DFT results

| crystal | system | method | remark | result |
|---|---|---|---|---|
| bulk solid Ti(C10H19BN)Cl3 | molecular crystal, space group P21/c, 4 formula units per primitive cell | r2SCAN+rVV10//rev-vdW-DF2 | the same calculation in rev-vdW-DF2 missed its lab check on differences between like compounds | vibrationless sublimation energy Δ_subE at 0 K 120.4 kJ mol⁻¹; enthalpy of sublimation at 298 K, estimated as the static sublimation energy minus 2RT 115.4 kJ mol⁻¹ |
| solid C14H36GeN8 (SMILES CN(C)C(=[N][Ge]([N]=C(N(C)C)N(C)C)([N](C)C)[N](C)C)N(C)C) | molecular crystal, space group P21/c, 4 formula units per primitive cell | r2SCAN-D4//rev-vdW-DF2 | the same calculation in rev-vdW-DF2 missed its lab check on differences between like compounds | vibrationless sublimation energy Δ_subE at 0 K 124.2 kJ mol⁻¹; enthalpy of sublimation at 298 K, estimated as the static sublimation energy minus 2RT 119.2 kJ mol⁻¹; van der Waals (D4) contribution to the static-lattice sublimation energy 79.7 kJ mol⁻¹ |
| solid Nb(NtBu)(NMe2)3 | molecular crystal, space group R-3, 2 formula units per primitive cell, an ordered model of a disordered crystal | PBE0-D4//rev-vdW-DF2 | the same calculation in rev-vdW-DF2 missed its lab check on differences between like compounds | vibrationless sublimation energy Δ_subE at 0 K 85.4 kJ mol⁻¹; heat of sublimation at 298 K 81.1 kJ mol⁻¹; van der Waals (D4) contribution to the static-lattice sublimation energy 94.7 kJ mol⁻¹ |
| solid C9H18N3O6Sb (SMILES CN(C)C(=O)[O][Sb]([O]C(=O)N(C)C)[O]C(=O)N(C)C) | molecular crystal, space group P21/c, 4 formula units per primitive cell | PBE0-D4//rev-vdW-DF2 | the same calculation in rev-vdW-DF2 missed its lab check on differences between like compounds | vibrationless sublimation energy Δ_subE at 0 K 135.4 kJ mol⁻¹; enthalpy of sublimation at 298 K, estimated as the static sublimation energy minus 2RT 130.4 kJ mol⁻¹; van der Waals (D4) contribution to the static-lattice sublimation energy 132.6 kJ mol⁻¹ |
| sublimation 1/2 Cu2(C15H28N3)2(s) → CuC15H28N3(g) (C15H28N3 has SMILES CN(C)C(=NC1CCCCC1)[N-]C1CCCCC1) | molecular crystal, space group P-1, 2 formula units per primitive cell | r2SCAN-D4//rev-vdW-DF2 | the same calculation in rev-vdW-DF2 missed its lab check on differences between like compounds | vibrationless sublimation energy Δ_subE at 0 K 328.8 kJ mol⁻¹; enthalpy of sublimation at 298 K, estimated as the static sublimation energy minus 2RT 323.8 kJ mol⁻¹ |
| sublimation of 2 CrO2F2(s) to Cr2F4O4(g) | layered structure, space group P21/c, 4 formula units per primitive cell | r2SCAN-D4//rev-vdW-DF2 | the same calculation in rev-vdW-DF2 missed its lab check on differences between like compounds; the volume may be wrong, to judge by measurements; the crystal's bond lengths may be wrong, to judge by measurements | vibrationless sublimation energy Δ_subE at 0 K 104.5 kJ mol⁻¹; heat of sublimation at 298 K 98.6 kJ mol⁻¹ |
| sublimation 1/2 Zn2(C6H14NO)2(Et)2(s) → ZnC8H19NO(g) (C6H14NO has SMILES CC([O-])CCN(C)C) | molecular crystal, space group P-1, 2 formula units per primitive cell | rev-vdW-DF2 | this method missed its lab check on differences between like compounds; the volume may be wrong, to judge by measurements; this functional's sublimation energies depend on the pseudopotentials | vibrationless sublimation energy Δ_subE at 0 K 146.5 kJ mol⁻¹; heat of sublimation at 298 K 142.4 kJ mol⁻¹ |
| the sublimation 1/2 W2Br8S2(s) → WBr4S(g) | molecular crystal, space group P21/c, 2 formula units per primitive cell | r2SCAN-D4//rev-vdW-DF2 | the same calculation in rev-vdW-DF2 missed its lab check on differences between like compounds | vibrationless sublimation energy Δ_subE at 0 K 86.1 kJ mol⁻¹; heat of sublimation at 298 K 81.2 kJ mol⁻¹ |
| solid Zr(C5H15N2Si)3Cl (C5H15N2Si has SMILES CN(C)[N-][Si](C)(C)C) | molecular crystal, space group P21/c, 4 formula units per primitive cell | rev-vdW-DF2 | this method missed its lab check on differences between like compounds; this functional's sublimation energies depend on the pseudopotentials | vibrationless sublimation energy Δ_subE at 0 K 140.8 kJ mol⁻¹; enthalpy of sublimation at 298 K, estimated as the static sublimation energy minus 2RT 135.9 kJ mol⁻¹; negative of the intermolecular contribution to the lattice energy (−U_inter) 149.7 kJ mol⁻¹; negative of the intramolecular strain energy in the crystal -8.8 kJ mol⁻¹ |
| solid Ga(C11H24NOS)3 (C11H24NOS has SMILES CCN(CC)CC([O-])CSC(C)(C)C) | molecular crystal, space group P-1, 2 formula units per primitive cell | PBE0-D4//rev-vdW-DF2 | the same calculation in rev-vdW-DF2 missed its lab check on differences between like compounds | vibrationless sublimation energy Δ_subE at 0 K 173.3 kJ mol⁻¹; enthalpy of sublimation at 298 K, estimated as the static sublimation energy minus 2RT 168.3 kJ mol⁻¹; van der Waals (D4) contribution to the static-lattice sublimation energy 200.3 kJ mol⁻¹ |
| solid C3H9B (SMILES CB(C)C) | molecular crystal, space group C2/c, 4 formula units per primitive cell | r2SCAN+rVV10//rev-vdW-DF2 | the same calculation in rev-vdW-DF2 missed its lab check on differences between like compounds; the volume may be wrong, to judge by measurements | vibrationless sublimation energy Δ_subE at 0 K 36.5 kJ mol⁻¹; heat of sublimation at 298 K 31.2 kJ mol⁻¹ |
| sublimation In2(dmae)2(Me)4(s) → In2(dmae)2(Me)4(g) | molecular crystal, space group Pccn, 4 formula units per primitive cell | r2SCAN+rVV10//rev-vdW-DF2 | the same calculation in rev-vdW-DF2 missed its lab check on differences between like compounds | vibrationless sublimation energy Δ_subE at 0 K 127.2 kJ mol⁻¹; enthalpy of sublimation at 298 K, estimated as the static sublimation energy minus 2RT 122.3 kJ mol⁻¹ |